According to HISS, cubic NbIrCuAl (F-43m, no. 216) has a theoretical lowest direct bandgap of 1.736 eV, a VRH shear modulus G of 58.41 GPa, an E_Hill of 161.4 GPa, a C11 of 255.6 GPa, a C12 of 211.7 GPa and a C44 of 109.7 GPa.

According to DFT (LDA), trigonal In2Ga2S3Se (P3m1, no. 156) (at 1.5 GPa) has a theoretical lowest direct bandgap of 0.770 eV.

At the DFT-PBEsol level, Ge4Sn (C2/m) shows a wavenumber of the lowest-lying optical phonon at the Brillouin zone centre (negative if imaginary) of 50.33 cm^-1, a lattice thermal conductivity at room temperature, averaged over x, y and z of 19.77 W/mK and an average lattice thermal conductivity of the isotopically pure crystal at room temperature of 21.09 W/mK.

At the DFT-r2SCAN level, orthorhombic RuGa2 (Fddd, no. 70) (-1% (100) biaxial strain) shows a volume per atom of 13.8 A^3/atom.

At the DFT-PBEsol level, monoclinic Cd4SSe2Te (Cm, no. 8) shows a vt (polycrystal) of 1.666 km/s and a Debye temperature from elastic constants of 182.7 K.

According to r2SCAN+SOC, orthorhombic La2PdSi3 (Pmm2, no. 25) (+2% (001) biaxial strain) has a D(E) averaged from about 0.2 eV below to about 0.2 eV above EF of 0.395 states/eV per atom.

According to DFT-HSE06, tetragonal HfPt2Ag (I4/mmm, no. 139) has a wavenumber of the lowest-lying optical phonon at the Brillouin zone centre (negative if imaginary) of 115.6 cm^-1.

According to DFT-HSE06, tetragonal Zr2Al (I4/mcm, no. 140) (uniaxially strained by +4.5% along [100]) has a theoretical band-gap energy of 0.00 eV. In the lab, unstrained Zr2Al (phase not stated) shows a band gap of 0 eV (metallic, no gap).

At the optB88-vdW level, BaPbBO3Br (P3) shows a formation energy of -2.52 eV atom⁻¹.

According to DFT-r2SCAN, rhombohedral In4AlAs5 (R3m, no. 160) has a formation energy of -0.42 eV atom⁻¹.

At the vdW-DF-cx level, BaCaZnMg (F-43m) shows a volume per atom of 31.4 A^3/atom.

According to r2SCAN+D4, orthorhombic Cd2Mg2S3Se (Pmm2, no. 25) (at 3 GPa) has a volume per atom of 23.4 A^3/atom.